Task: estimate the PET-OMat-S (machine-learned potential) result for ScPt5Sb (P4/mmm) (+3.6% uniaxial strain along [100], other dimensions held).
Answer: energy difference ΔE with respect to the unstrained lattice 15.83 meV per atom and uniaxial stress σ (positive in tension) 7.658 GPa

Q: What does PET-OMat-S (machine-learned potential) give for Be2SnGePAs3 (P1)?
A: The bulk modulus B is 66 GPa.

Q: What does OFR2 give for C10H14MgN4O8 (P-1) (at 3 GPa) (remark: doubtful)?
A: The electron band mass is 2.03 m_e.

Q: What does rev-vdW-DF2 give for Ge2SSe (Pmn21) (-0.8% biaxial strain in the (010) plane)?
A: The electron band mass is 0.27 m_e.

Task: estimate the PET-OMAD-S (machine-learned potential) result for Mo4W5 intermetallic (No. 164).
Answer: elastic constant C44 113.0 GPa, Poisson's ratio (Hill) 0.329, polycrystalline longitudinal sound velocity 5.240 km/s, isotropic aggregate VS 2.646 km/s and elastic-constant Debye temperature TD 353.9 K

Task: estimate the MS0 result for ordered In0.25Ga0.75S (No. 160) (under 8 GPa pressure).
Answer: electron band mass 0.46 m_e

Q: What does DFT-HSE06 give for MnFe3Co2Pd4 intermetallic (No. 25)?
A: The electronic DOS in a window of about ±0.2 eV centered on the Fermi energy is 0.392 states/eV per atom, the spin polarization around the Fermi energy is -48.84 % and the maximum local spin moment is 3.937 Bohr magnetons.

Q: What does vdW-DF-cx give for calcium tin iodide (CaSnI4) (No. 12)?
A: The mean atomic volume is 40.1 Å³ per atom.